Simulation summary

amorphous Ga-Zn oxide (Ga:Zn = 1:5), Zn atom (bonded to 4 O; 3.27 Å from the defect) at interstitial H (charge -1; as H on metal; nearest metals Zn at 1.7 Å, Zn at 1.8 Å, Zn at 2.8 Å, Zn at 3.3 Å and Zn at 3.4 Å)
functional: r²SCAN
remark: such values missed their lab check; a learned potential made the glass; usually not the lowest form at this charge
nuclear quadrupole coupling constant C_Q of ⁶⁷Zn: 19.4 MHz
EFG asymmetry parameter η: 0.74

the reaction HI* → H* + I* on Ru(0001) precovered with 0.6 cymene per nm², 1.59 nm² cell, cymene: p-cymene
functional: harmonic transition-state theory on r²SCAN+rVV10//rev-vdW-DF2
remark: the same calculation in rev-vdW-DF2 missed its lab check on clean surfaces' barriers; the path may rise further; only an estimate, as no saddle converged
lg(k$_{rev}$/s⁻¹) at 300 °C, site-normalised, unit coverages: -9.7

polar orthorhombic (Pca21) HfO2 with Ba on 6.25% of the cation sites and W on 6.25% of the cation sites, stress-free, one quasi-random Hf28Ba2W2O64 cell
functional: r²SCAN+rVV10
effective coordination number of O: 3.1
mean O bond length: 2.114 Å

amorphous 4:1:1 indium-gallium-zinc oxide, In atom (with a share of the trapped electrons; neighbours O at 2.17, 2.19, 2.19 and 2.27 Å; nearest metal In at 2.99 Å; 1.89 Å from the defect) at an O vacancy with one H 2.9 Å away (charge -1; as H on metal; the missing O was bonded to 3 In and 1 Zn; the metals nearest to the vacant site are In at 1.9 Å, In at 2.1 Å, Zn at 2.2 Å, In at 2.2 Å and In at 3.6 Å)
functional: LAK ΔSCF on r²SCAN geometries
remark: not checked against measurements; a learned potential made the glass; it may ionize in a larger cell; metals trap two of the electrons, and in HSE06 such forms are almost never as stable as charge +1; without the cell's charged background, about 0.2 eV higher per unit of positive charge
ΔE$_{B}$(In 3d) with respect to the pristine-film In average: -0.59 eV

the reaction Al(CH3)2Cl* → Al(CH3)Cl* + CH3* on Al-terminated RuAl(100) precovered with 3.1 (Cp) per nm², 1.61 nm² cell
functional: harmonic transition-state theory on optB88-vdW//rev-vdW-DF2
remark: the same calculation in rev-vdW-DF2 missed its lab check on clean surfaces' barriers; the saddle has no imaginary mode on a rigid slab; any barrier to entering the layer is left out; may be too fast, as any rise to the separated fragments isn't counted
log₁₀ of the reaction probability per gas-surface collision at 300 °C, without blocking by the layer: -7.7

N on O's site near the interface of SiO2 on the polar faces of Al0.25Ga0.75N, 2.1 Å into the amorphous SiO2 from interface 2, the N face, (000-1), of Al0.25Ga0.75N against SiO2, at a site bonded to 1 Ga + 1 Si
functional: HSE06
remark: one site in one model
total spin moment in charge state +2: 1 μ_B
shortest bond distance from the N atom, to a neighbouring O, charge state +2: 1.330 Å
intrinsic atomic orbital (IAO) partial charge of N in charge state +2: -0.28 e
largest atomic Hirshfeld spin population, on N, charge state +2: 0.57 μ_B

SiICH$_{3}$* dissociation to CH$_{3}$* + SiI* on Mo$_{5}$Si$_{3}$(110)-Si
functional: harmonic transition-state theory on r²SCAN+rVV10//rev-vdW-DF2
remark: the same calculation in rev-vdW-DF2 missed its lab check on barriers
log10 of the forward rate constant in s⁻¹ at 200 °C: -4.6
log10 of the forward rate constant in s⁻¹ at 300 °C: -1.7
log10 of the forward rate constant in s⁻¹ at 400 °C: 0.4
lg(k$_{rev}$/s⁻¹) at 300 °C, site-normalised, unit coverages: 0.9

protonolysis reaction TaBr$_{5}$(g) + PH$_{3}$(g) → Ta(PH$_{2}$)Br$_{4}$(g) + HBr(g)
functional: transition-state theory with Eckart tunneling on r²SCAN-D4//ωB97X-D3(BJ)
remark: the same calculation in ωB97M-V missed its lab check on rates
log10 of the bimolecular rate constant in cm³/(molecule·s) at 100 °C (high-pressure limit): -25.4
log10 of the bimolecular rate constant in cm³/(molecule·s) at 200 °C (high-pressure limit): -22.9
log10 of the bimolecular rate constant in cm³/(molecule·s) at 300 °C (high-pressure limit): -21.2
log10 of the bimolecular rate constant in cm³/(molecule·s) at 400 °C (high-pressure limit): -20.0

gaseous Sn(iPr), name: isopropyltin
functional: binary-encounter-Bethe (BEB) theory on G0W0 levels//ωB97X-D3(BJ)
remark: not checked against measurements
total ionization cross section at an incident electron energy of 50 eV: 14.2 Å²
total ionization cross section at an incident electron energy of 70 eV: 14.2 Å²
total ionization cross section at an incident electron energy of 100 eV: 13.3 Å²
total ionization cross section at an incident electron energy of 200 eV: 9.91 Å²
total ionization cross section at an incident electron energy of 500 eV: 5.57 Å²
total ionization cross section at an incident electron energy of 1000 eV: 3.31 Å²

trigonal yttrium oxyfluoride, fluorine-site arsenic
functional: r²SCAN
QTAIM charge of the As atom with the defect in the +6 charge state: 2.75 e

ordered Ga$_{0.75}$Al$_{0.25}$P (P$\bar{4}$3m, No. 215), aluminum-site rhenium, alloy with ordered site occupancies, growth conditions best suited to forming the defect, μ_Re − μ_Re(elemental) = -0.13 eV, μ_Al − μ_Al(elemental) = -0.83 eV
functional: r²SCAN with HSE06 band edges
remark: not checked against measurements
formation energy (charge +2, Fermi level at VBM): 1.50 eV
formation energy (charge +1, Fermi level at VBM): 1.65 eV
formation energy (charge 0, Fermi level at VBM): 2.20 eV
formation energy (charge -1, Fermi level at VBM): 4.09 eV
formation energy (charge -2, Fermi level at VBM): 6.48 eV
formation energy (charge -3, Fermi level at VBM): 9.28 eV

bare Pd(111) slab, surface Pd atom (bonded to 9 Pd, and to Hf of the adsorbate; level with the adsorbate-free surface's top heavy atom; one of 3 alike) beside intact adsorbed HfCl4, surface coverage 0.95 nm⁻²
functional: r²SCAN on r²SCAN+rVV10 geometries
net Bader charge of the palladium atom in the ground state: -0.14 e
atoms-in-molecules (AIM) charge on Pd with the core vacancy present and its charge counted: 0.09 e